Simulation summary

HSE06-D3(BJ)//r²SCAN+rVV10 gives the etch step (*N)2TiF2 + H2O(g) → (*N)TiF2(OH) + *NH (H2O breaking the Ti-N back bond; once the site has reacted with 1 HF; Ti in place of the reacting Si atom; the site also has a dative bond to *NH2) on β-phase Si$_3$N$_4$ (0001) surface functionalized with NH$_2$ at 6.0 groups/nm² and NH at 6.0 groups/nm² (1.50 nm² cell) (remark: not checked against measurements) an initial-state adsorption energy E$_{ad}$ (negative for binding) of -0.49 eV and a product energy relative to the separated reactants of -0.11 eV.